## hafnium dioxide (P4_2/nmc), cobalt interstitial
HSE06 hybrid DFT results
remark: a lower state may be missing; less sure for a partly filled d or f shell; a charge may not be stable; an unsure finite-size correction; the host's gap may be too narrow; this method missed its lab check
(7+/6+) thermodynamic transition level above the valence band edge: 0.10 eV
(7+/6+) thermodynamic transition level below the conduction band edge: 6.24 eV